First-principles data

[r2SCAN+rVV10] GdAt3 (R-3, #148): energy of formation = -1.31 eV/atom
[r2SCAN+U] RbK2PuI8 (P-1): band centre from the Fermi level (filled shells, Pu 5f) = -2.22 eV, electrons per atom (filled shells, I 5p) = 5.3, band centre from the Fermi level (filled shells, I 5p) = -1.70 eV
[DFT-r2SCAN] Fr2AgF8 (I4/mmm, #139): energy above hull = 0.0 meV/atom, density = 5.51 g/cm³, formation energy with spin-orbit coupling = -1.649 eV/atom
[DFT-r2SCAN] BeMnGa4Se8 (P-4, #81): mean Bader basin volume (Be) = 2.6 Å³, mean Bader basin volume (Mn) = 14.9 Å³, mean Bader basin volume (Ga) = 14.6 Å³, mean Bader basin volume (Se) = 32.0 Å³
[DFT-r2SCAN] La3Ag4Si2 (C2/m, #12): plasma frequency = 2.58 eV, rms Fermi velocity = 4.66 ×10⁵ m/s, resistivity times mean free path = 37.3 ×10⁻¹⁶ Ω m², lowest plasma frequency = 1.88 eV, highest plasma frequency = 2.87 eV, resistivity times mean free path along best axis = 31.0 ×10⁻¹⁶ Ω m²
[DFT-r2SCAN] Rb2LiGaF6 (R-3m, #166): electrons per atom (filled shells, Rb 4p) = 6.0, band centre from the valence band top (filled shells, Rb 4p) = -6.36 eV, electrons per atom (filled shells, Ga 4s) = 0.4, band centre from the valence band top (filled shells, Ga 4s) = -4.43 eV, electrons per atom (filled shells, Ga 4p) = 0.6, band centre from the valence band top (filled shells, Ga 4p) = -2.59 eV
[DFT-r2SCAN] La2CoZn16 (R3m, #160): electrons per atom (filled shells, Zn 3d) = 10, band centre from the Fermi level (filled shells, Zn 3d) = -7.56 eV
[DFT-r2SCAN] SrAg4Al6 (P-6m2, #187): field gradient Vzz (Sr) = -3.07 ×10²¹ V/m², field gradient's asymmetry (Sr) = 0.00, quadrupole coupling size (Sr) = 22.6 MHz, highest NQR line (Sr) = 3.77 MHz
[DFT-r2SCAN] FeNi9Ga2 (P4/mmm, #123): interband ε2 (0.5 eV) = 44, interband ε2 (0.75 eV) = 79, interband ε2 (1 eV) = 67, interband ε2 (1.25 eV) = 51, interband ε2 (1.5 eV) = 40, interband ε2 (2 eV) = 27
[DFT-r2SCAN] MgRh4Zn3 (R-3m, #166): electrons per atom (filled shells, Rh 4d) = 8.7, band centre from the Fermi level (filled shells, Rh 4d) = -1.87 eV, electrons per atom (filled shells, Zn 3d) = 10, band centre from the Fermi level (filled shells, Zn 3d) = -6.64 eV
[DFT-r2SCAN] ScHf2Ru4Al (R-3m, #166): absorption of a small sphere in water (400 to 700 nm) = 10 μm²/μm³, absorption of a small sphere in water (700 to 1350 nm) = 8.0 μm²/μm³
[DFT-r2SCAN] Pd8SnAs2 (P-1, #2): volume = 15.8 Å³/atom
[r2SCAN+rVV10] Ba2BiMnS5 (Cmc2_1, #36): elastic constant (C11) = 94.9 GPa, elastic constant (C12) = 30.4 GPa, elastic constant (C13) = 39.8 GPa, elastic constant (C22) = 64.0 GPa, elastic constant (C23) = 29.1 GPa, elastic constant (C33) = 59.1 GPa
[DFT-r2SCAN] LaScIn6 (P4/mmm): interband ε2 (0.5 eV) = 63, interband ε2 (0.75 eV) = 37, interband ε2 (1 eV) = 38, interband ε2 (1.25 eV) = 43, interband ε2 (1.5 eV) = 38, interband ε2 (2 eV) = 24
[DFT-r2SCAN] Fe2RuSi (F-43m): site moments (Ru) = 0.38 μB, site moments (Si) = -0.06 μB
[DFT-HSE06] ZnPaF6 (Fm-3m, #225): computed least direct gap = 3.56 eV
[GW (G0W0 from r2SCAN)] Ag2ZnSiTe4 (I-4, #82): computed least direct gap = 1.68 eV, quasiparticle weight at valence top = 0.77, quasiparticle weight at conduction bottom = 0.78, computed band gap with spin-orbit coupling = 1.51 eV, computed least direct gap with spin-orbit coupling = 1.51 eV
[DFT-HSE06] C30H38N6O2 (P-1): computed band gap = 1.66 eV
[DFT-r2SCAN] KIF2 (R-3m): electron mass (in the ab plane) = 1.2 m_e, electron mass (along c) = 0.56 m_e
[DFT-r2SCAN] ScCo2CP (Cmcm, #63): hydrostatic bulk modulus = 200 GPa
[r2SCAN+rVV10] LiNpSnCl6 (P-31c, #163): hole mass (in the ab plane) = 26 m_e, hole mass (along c) = 21 m_e
[r2SCAN+rVV10] Rb2Mg2BiAs (P4mm): electron density of states mass = 0.13 m_e, effective density of conduction states at 300 K = 1.2e+18 per cm³, distance to the next conduction band = 0.54 eV, hole mass = 0.57 m_e, hole density of states mass = 2.1 m_e, effective density of valence states at 300 K = 7.7e+19 per cm³
[DFT-r2SCAN] FeCo2PdN (P4/mmm, #123) (remark: metallic, and in good metals electrons carry most of the heat): bulk over shear modulus = 2.16, longitudinal sound speed = 6.22 km/s, transverse sound speed = 3.33 km/s, mean sound speed = 3.72 km/s, Debye temperature = 497 K, minimum lattice thermal conductivity = 1.4 W/(m K)
[DFT-r2SCAN] Fe2RhAl4 (P2/m): net moment = 0.00 μB/atom